Calculations on Co4SnSb12 in Im-3 with r²SCAN yield a calculated density of 7.90 g/cm³, a decomposition energy (negative if stable) of 86 meV/atom, an atomisation energy per atom of 3.15 eV per atom and a DOS at EF of 0.36 per eV per atom.

Calculations on a (103)-oriented OsPdRe₃Ti₅ surface in P4/mmm, tetragonal with r²SCAN yield a surface formation energy of 2.91 J m⁻².